First-principles data

At the a collision-limit estimate on ωB97M-V//PBE0-D3(BJ) level, the gas-phase reaction GeMeCl3 → GeCl3 + Me (remark: not checked against measurements) shows a maximum possible log10 k∞ at 200 °C, k∞ in s⁻¹ of -17.7, a maximum possible log10 k∞ at 300 °C, k∞ in s⁻¹ of -11.4 and a maximum possible log10 k∞ at 400 °C, k∞ in s⁻¹ of -7.0. At the PBEsol + spin-orbit coupling + Landauer transport level, the Σ3 (111)[1-10] symmetric tilt grain boundary in CsCl-type IrAl (remark: the same calculation in r2SCAN missed its lab check on pure metals' clean boundaries; may not be converged) shows an AR of 10.4 fΩ m², an average probability of electron reflection of 76.2 % and a Landauer conductance per unit area of 0.07325 ×10¹⁵ S/m². According to r²SCAN, an O atom (neighbours Ga at 1.86 Å (which has 3 O), Ga at 1.89 Å (4 O), Ga at 2.00 Å (4 O); 2.86 Å from the defect) at an O vacancy (charge +1; the missing O was bonded to 1 In and 2 Ga; nearest metals Ga at 1.5 Å, Ga at 2.1 Å, In at 2.2 Å, Ga at 3.4 Å and Ga at 3.4 Å) in a-In-Ga-O (cation ratio In:Ga = 1:2) (remark: a learned potential made the glass; this form is never the stable one in HSE06) has a s-orbital spin population in the atom's PAW sphere of 0.004 electrons and a p-orbital spin population in the atom's PAW sphere of 0.077 electrons. According to B2GP-PLYP-D3(BJ)//ωB97X-D3(BJ), the gas-phase dissociation BMe2(NCO) → BMe(NCO) + CH3 (remark: not checked against measurements) has a BDE at 0 K of 4.30 eV. At the ωB97X-D3(BJ) level, gaseous CH2FCF3 (name: 1,1,1,2-tetrafluoroethane) shows a Hirshfeld q_min(F) of -0.10 e, a highest q_Hirshfeld among the F atoms of -0.08 e, a Hirshfeld charge of the CH2 group of 0.14 e and a net Hirshfeld charge on the carbon atom carrying no hydrogen atoms of 0.20 e. At the r2SCAN+rVV10 level, a free-standing (110) film of 6 cation layers cut from tetragonal (P42/nmc) HfO2 (indexed on a 3.6 × 3.6 × 5.2 Å cell, with 1 H2O taken up on each face per 26 Å² cell) (remark: not checked against measurements; it may have no barrier to the lower form; sensitive to the arrangement of H; only metastable) shows a mean metal–ligand bond distance ⟨d⟩ in metal layer 1 numbered from the termination with the higher vacuum level of 2.115 angstrom, a mean metal–ligand bond distance ⟨d⟩ in metal layer 2 numbered from the termination with the higher vacuum level of 2.162 angstrom, a mean metal–ligand bond distance ⟨d⟩ in metal layer 3 numbered from the termination with the higher vacuum level of 2.138 angstrom, a mean metal–ligand bond distance ⟨d⟩ in metal layer 4 numbered from the termination with the higher vacuum level of 2.134 angstrom, a mean metal–ligand bond distance ⟨d⟩ in metal layer 5 numbered from the termination with the higher vacuum level of 2.151 angstrom and a mean metal–ligand bond distance ⟨d⟩ in metal layer 6 numbered from the termination with the higher vacuum level of 2.110 angstrom. According to r2SCAN+rVV10, N adsorbed on clean Cu(111), coverage 1.5 nm⁻² (lateral cell area of 0.66 nm²) (remark: from a provisional projection) has an ICOHP_avg(N–Cu) for fcc-hollow N adatoms each bound to 3 Cu of -3.48 eV and an avg. N-Cu ICOBI bond order (fcc hollow, added N bonded to 3 Cu) of 0.46. According to ωB97M-V/SMD//B3LYP-D4, Si-Si scission by HF2⁻(aq) (Si model cluster: Si(SiH3)(OH)2-SiH3) (extra explicit waters: 3, etchant: 1 M, mechanism: associative) (remark: this method missed its lab check) has a gas-phase electronic contribution to ΔG‡ at 25 °C of -114.6 kJ mol⁻¹, a continuum solvation component of the Gibbs free energy barrier at 25 °C of 95.6 kJ mol⁻¹, a zero-point correction to the Gibbs free energy barrier at 25 °C of 10.2 kJ mol⁻¹, a thermal enthalpy correction to ΔG‡ (excluding ZPE) at 25 °C of -1.9 kJ mol⁻¹ and a -TΔS term in the Gibbs free energy barrier at 25 °C of 57.6 kJ mol⁻¹. According to ωB97M-V//ωB97X-D3(BJ), the gas-phase dissociative electron attachment e⁻ + TaFCl3 → TaFCl2 + Cl⁻ (remark: not checked against measurements; a ground state's spin is unsure; spin-contaminated) has a thermodynamic threshold energy at 0 K of 0.61 eV. At the transition-state theory on optB88-vdW//r2SCAN+rVV10 level, the reaction MoF6 → MoF4* + F* + F* (in which further bonds part too) on bare Mo(110) (1.12 nm² cell, gas at 10 Pa) (remark: r2SCAN+rVV10 missed its lab check on sticking probabilities; other bonds change too; with estimated vibrations) shows a common logarithm of the net per-site reaction rate in s⁻¹ at 150 °C, competition from other reactions ignored of 4.2, a common logarithm of the net per-site reaction rate in s⁻¹ at 250 °C, competition from other reactions ignored of 4.2, a common logarithm of the net per-site reaction rate in s⁻¹ at 350 °C, competition from other reactions ignored of 4.2 and a common logarithm of the net per-site reaction rate in s⁻¹ at 450 °C, competition from other reactions ignored of 4.1. At the HSE06 + transition-state theory with a kT/h prefactor level, an As dangling bond with mixed Al/Ga/In back bonds (one of each) near the As-terminated In0.5Ga0.5As(001)/Al2O3 interface (1.1 Å into the In0.5Ga0.5As from interface 1, the upper As-terminated (001) face of In0.5Ga0.5As against Al2O3, total charge +1, reaction: As-H + H on an anion → bare As + H2) (remark: one path at one site in one model; the bonds that change differ from those named; not checked against measurements) shows a common logarithm of the forward rate coefficient in s⁻¹, with zero-point correction, at 125 °C of 1.2, a common logarithm of the forward rate coefficient in s⁻¹, with zero-point correction, at 400 °C of 6.2, a log10 of the backward rate constant in s⁻¹, including ZPE correction, at 125 °C of 3.7 and a log10 of the backward rate constant in s⁻¹, including ZPE correction, at 400 °C of 7.7. According to HSE06 ΔSCF on r2SCAN+rVV10 geometries, an O atom (in C2H4O; bonded to C, and to Si of the surface; accepting an H bond from O) of reacted MeCHO (inserted into a surface Si-O bond) on amorphous SiO2 with 4.1 OH per nm² (coverage 0.69 per nm²) (remark: not checked against measurements; one small patch, and a learned potential made the glass; the surface is metastable, as it has a lower form; other products may be lower) has a core-level O 1s binding-energy shift (relative to O bonded to C in gaseous MeCHO) of -0.08 eV. According to HSE06 on r2SCAN geometries, an O atom (bonded to 3 Ga; 3.75 Å from the defect) at interstitial H (charge -1; as H on metal; nearest metals Zn at 1.7 Å, In at 1.9 Å, Ga at 3.1 Å, Ga at 3.4 Å and Zn at 3.4 Å) in low-density a-InGaZnO4 (ρ = 5.53 g/cm³) (remark: such values missed their lab check; a learned potential made the glass; usually not the lowest form at this charge) has a ¹⁷O quadrupole coupling constant (C_Q) of 4.94 MHz. At the r²SCAN level, a substitutional silicon defect (Si_Hf) in a junction of orthorhombic Hf0.5Zr0.5O2 between two W(001) slabs (1.0 Å from the electrode's outer plane at interface 1, at a site bonded to 6 O, 7.5×10¹³ per cm²) (remark: one site in one model; the defect moves or rebonds away from this site; includes a wider rearrangement of the stack; only its sign was checked against measurements) shows a change in n-type Schottky barrier height, ΔSBH_n (positive with rising EWF) of 0.15 eV. According to r2SCAN+rVV10 with HSE06 band edges, silicon incorporated on the selenium sublattice in 2H-Se2W (growth conditions chosen to minimise the dopant's formation energy, chemical potentials of -0.5 eV (Si) and -0.92 eV (Se) referenced to the elements) (remark: not checked against measurements) has a ΔE_f(q = 0) with the Fermi energy at the VBM of 2.67 eV, a ΔE_f(q = -1) with the Fermi energy at the VBM of 3.20 eV, a ΔE_f(q = -2) with the Fermi energy at the VBM of 4.51 eV and a formation energy with the Fermi level at midgap of 2.45 eV. At the HSE06 on r2SCAN+rVV10 geometries level, planar-constrained hexagonal h-AlN with 16.7% of the cations replaced by Y (cell and ions relaxed to zero stress, single Al40Y8N48 SQS cell) (remark: this method missed its lab check) shows a computed band gap E_g (counting any defect levels) of 3.3 eV. According to BEEF-vdW on rev-vdW-DF2 geometries, an ordered monolayer of the amine C4H11N (R-NH2 → RNH2*, R = butyl) on bare W(110) surface (molecular coverage 3.54 nm⁻², 1 per periodic cell) (remark: this kind of calculation missed its lab check; such changes were mostly too negative) has a work function difference (coated minus uncoated) of -2.53 eV. At the ωB97M-V//ωB97X-D3(BJ) level, the Cl⁻ + Si(OH)3⁺ ion-pair channel of gas-phase SiCl(OH)3 under electron impact (remark: not checked against measurements) shows a thermodynamic threshold energy at 0 K of 8.17 eV. At the r2SCAN+rVV10 level, acetic acid adsorbed on bare β-Si3N4(0001) (0.67 intact molecules per nm²) (remark: not checked against measurements; the surface is metastable, as it has a lower form; at best metastable, as a reacted form is lower in r2SCAN+rVV10) shows an adsorption energy, defined as E(adsorbate/surface) − E(surface) − E(free adsorbate) of -2.87 eV. At the r2SCAN-D4//PBE0-D3(BJ) level, the gas-phase reaction PH2(tBu) + H2O → PH(tBu)(OH) + H2 (remark: not checked against measurements; the barrier from the reactants' complex may be much higher) shows an enthalpy of activation, ΔH‡, at T = 298 K for a single step, with separated reactants as the zero of enthalpy of 236.5 kJ mol⁻¹. According to harmonic transition-state theory on r2SCAN+rVV10//rev-vdW-DF2, the reaction NbCp2* + H* → Nb(Cp)* + CpH* on Si-terminated NbSi2(10-12) (remark: the same calculation in rev-vdW-DF2 missed its lab check on barriers; a lower path, on which other bonds change too, may exist; the barrier may be far too high, as the path may not begin at the reactant's lowest pose; only an estimate, as no saddle converged) has a log10 of the forward rate coefficient in s⁻¹ per surface site at 200 °C, for unit coverages of the reactants of -5.9, a log10 of the forward rate coefficient in s⁻¹ per surface site at 300 °C, for unit coverages of the reactants of -2.5, a log10 of the forward rate coefficient in s⁻¹ per surface site at 400 °C, for unit coverages of the reactants of -0.1 and a log10 of the reverse rate coefficient in s⁻¹ per surface site at 300 °C, for unit coverages of the reacting species of -11.2. At the PBE0-D3(BJ)/SMD//B3LYP-D4 with no outer waters level, the aqueous equilibrium [TeF5]⁻ + F⁻ ⇌ [TeF6]²⁻ (remark: the same calculation in ωB97M-V/SMD missed its lab check; the method's mean absolute error on like measurements is 8.8 log units) shows a log K for binding at 25 °C of -2.4. According to r2SCAN+rVV10, the etch step XeF2(g) → F (on 1 Re) + XeF (on 3 Re) (XeF2 breaking its Xe-F bond) on bare Re(0001) (1.05 nm² cell) has a ZPE(product) − ZPE(separated reactants) of -0.01 eV. According to RPBE//rev-vdW-DF2, the formation of Al(N(CH3)2)3I* and TaI4* from Al(N(CH3)2)3* and TaI5* on the Al termination of Al3Ta(110) (remark: this method puts whole depositions too far uphill) has a reaction energy with each species adsorbed separately of -0.51 eV.